Calculated properties

[BEEF-vdW on rescaled rev-vdW-DF2 geometries] B at a subsurface interstitial site of W(100), energetically most favourable site up to 2.15 Å into the slab, at 1.2 B atoms per square nanometre (remark: the same calculation in rev-vdW-DF2 missed its lab check on pure metals; a host atom moved far off its site): E_abs(B) vs. BH3(g) − 3/2 H2(g) (exothermic if < 0) = -0.62 eV, energy relative to adsorbed B = 1.69 eV
[r2SCAN+rVV10] a free-standing (101) film of 8 cation layers cut from polar orthorhombic (Pca21) Hf0.5Zr0.5O2, polar axis c, Hf and Zr in alternate planes, with 2 × (O replaced by 2 F) on each face per 37 Å² cell (remark: not checked against measurements; it may have no barrier to the lower form; only metastable): out-of-plane distance between metal-ion layers 1 and 2, numbered from the positively poled face = 1.872 Å, out-of-plane distance between metal-ion layers 2 and 3, numbered from the positively poled face = 1.751 Å
[r2SCAN+rVV10 on r2SCAN geometries] Co interstitial in a-MgSiO3, EF = Eg/2 above the VBM (remark: not checked against measurements; a learned potential made the glass): energetically favored charge state = 1 e
[rev-vdW-DF2] Si2H6* scission to SiH3SiH2* + H* on Si-terminated CoSi2 (111) precovered by 4.0 C5H5 (Cp) nm⁻², lateral cell area: 1.49 nm² (remark: this method missed its lab check on clean surfaces' barriers; the layer has a lower arrangement that the search missed): activation energy from the adsorbed reactant = 1.07 eV, apparent activation energy relative to the gas-phase reactant = 0.66 eV
[harmonic transition-state theory on RPBE//rev-vdW-DF2] reaction Hf(CH3)(NH3)Cp2* → Hf(NH3)Cp2* + CH3* on Hf/N-terminated HfN(100) (remark: only an estimate, as no saddle converged): lg(k_fwd/s⁻¹) at 200 °C = 10.1, lg(k_fwd/s⁻¹) at 300 °C = 10.7, lg(k_fwd/s⁻¹) at 400 °C = 11.0, log10 of the reverse rate constant in s⁻¹ at 300 °C, per site at unit coverages = 7.9
[LAK on r2SCAN geometries] amorphous mixed oxide of indium, gallium and zinc in the atomic proportions 3:2:1, In atom (bonded to 6 O; 3.61 Å from the defect) at interstitial H (charge -1; as a hydroxyl; nearest metals Ga at 2.4 Å, In at 2.7 Å, Ga at 2.8 Å, Ga at 3.0 Å and Ga at 3.0 Å) (remark: such values missed their lab check, which had only other elements; a learned potential made the glass; metals trap two of the electrons, and in HSE06 such forms are almost never as stable as charge +1): ¹¹⁵In NMR quadrupolar coupling parameter C_Q = -284 MHz
[DFT-r2SCAN] amorphous InGaZnO4 bearing OH, reconstructed and then loaded with 0.9 HF per square nanometre, recoil ejection of F from the surface, F atom 0.22 Å below the topmost atom, with 1 F-Ga bond to the surface, recoil along the outward surface normal, 1.16 nm² cell, 0 K (remark: a learned potential made the glass): fluorine–gallium bond length to the surface before the kick = 1.86 Å, net Bader charge of the kicked fluorine atom prior to recoil = -0.79 e, mean Bader charge ⟨q_Ga⟩ of its bonding partners before the recoil = 1.96 e
[G0W0@ωB97X-D3(BJ)//ωB97X-D3(BJ)] gaseous ZnMe(OSiMe3), name: methyl(trimethylsiloxo)zinc: binding energy of occupied level 1, counted from the highest, with levels of like energy grouped = 10.0 eV
[RPBE on r2SCAN geometries] tetragonal MoSi2 (I4/mmm, tetragonal), Nb diffusion by exchange with a vacancy, at a Mo lattice site with a paired Mo vacancy, rich limits bounded by the pure elements or by spontaneously forming vacancies, no competing compounds included (remark: the same calculation in r2SCAN missed its lab check; may not be converged with the cell's size; a structure wasn't relaxed in its final electronic state; an upper bound; diffusion in real samples may be far faster): activation energy of diffusion with equilibrium vacancies, Mo-rich = 9.42 eV, activation energy of diffusion with equilibrium vacancies, Si-rich = 8.03 eV
[r2SCAN+rVV10] amorphous phase of LaAlO3, reaction Al-O + NH3 → Al-NH2 + H-O of one molecule with one Al-O bond, at one 1.78 Å bond picked for a low transition state and for a low product, with the attacked Al bonded to 4 O, and the leaving O to 3 Al and 1 La at angles of 91°, 92° and 175° to the bond (remark: a learned potential made the glass): zero-point vibrational energy correction for the pre-reactive complex with respect to the separated molecule and glass = 0.16 eV
[rev-vdW-DF2] surface reaction CH3CH(CH3)OH_ads → CH3CH(CH3)O_ads + H_ads on Rh(111) with 3.0 × 10¹⁴ cm⁻² of preadsorbed CH2CHCH2, lateral cell area: 1.01 nm²: transition-state O–H bond length for the bond being broken = 1.51 Å, absolute value of the transition-state imaginary frequency, frozen slab = 535 1/cm, q_ads(TS), net Bader charge = -0.33 e, ZPE correction to Ea,fwd = -0.20 eV
[r2SCAN+rVV10] AlHMe2 adsorbed on bare monoclinic ZrO2(-111), molecular adsorbate, areal density 0.75 nm⁻²: surface preparation energy (distortion to the adsorption geometry) = 0.69 eV, adsorbate strain energy (distortion/interaction analysis) = 0.77 eV, interaction energy of the deformed adsorbate and surface = -4.14 eV, ΔEc,nl on adsorption (nonlocal dispersion term) = -0.33 eV
[DFT (LDA)] (Y, P) co-doped monoclinic Hf0.5Zr0.5O2 (P21/c) with 6.25% Y and 6.25% P on the cation sites, fully relaxed Hf14Zr14Y2P2O64 supercell, one special quasi-random structure: orientationally averaged static dielectric constant, clamped cell = 17.7, minimum principal value of the static relative permittivity tensor at fixed strain = 15.1, median principal value of the static relative permittivity tensor, constant strain = 17.5, largest principal static εr at constant strain = 20.5
[PBEsol on HSE06 geometries] alpha-Al2O3 (R-3c), C on O's site next to interstitial Cu, charge +1, spin 1, about C1 symmetry, nucleus: O with 4 Al at 1.85 to 2.15 Å and 1 Cu at 1.98 Å, 2.88 Å from the atom with the most spin: a_iso(¹⁷O) = -17.4 MHz, axial component of the ¹⁷O hyperfine tensor, (A∥ − A_iso)/2 = -6.83 MHz, ¹⁷O quadrupole coupling constant = 1.40 MHz, net unpaired spin inside the atomic Voronoi polyhedron = 0.076 electrons
[r2SCAN molecular dynamics] clean Al(110) surface after addition of 1.1 F/nm², recoil ejection of AlF from the surface, recoil: 2.492 eV to whole AlF, direction: outward normal, Al-Al bonds to surface: 7, depth of group's Al below highest atom: 1.68 Å, cell: 0.90 nm², temperature: 0 K, one trajectory: maximum magnitude of the restoring force acting on the outgoing AlF = 1.28 eV/Å, vertical displacement of AlF at maximum force = 0.78 Å, emission angle θ with respect to the surface normal as the AlF comes clear = 0 degrees, in-plane translational energy of AlF on leaving the surface = 0.00 eV, rotation-vibration kinetic energy of the AlF fragment as it breaks free of the surface = 0.00 eV, kinetic energy Ek of the slab as the AlF comes free of the surface = 0.10 eV
[DFT (LDA)] HfO2:Y (12.5 cat%) in the monoclinic P21/c phase with compensating V_O on 3.12% of sites, Hf28Y4O62 SQS supercell, one configuration, matched to the polar phase's (001) plane at +2% biaxial strain, own lowest-energy orientation (remark: not checked against measurements): calculated Eg (counting any defect levels) = 3.64 eV